First-principles data

formula, method, remark, relative stability of substitutional C (energy above the lowest-energy C state there) [eV], "relative energy of interstitial C, referenced to the most stable C state there [eV]"
volume diffusion of C in fcc Ir, PBEsol, the same calculation in r2SCAN missed its lab check, 0.84, 0.00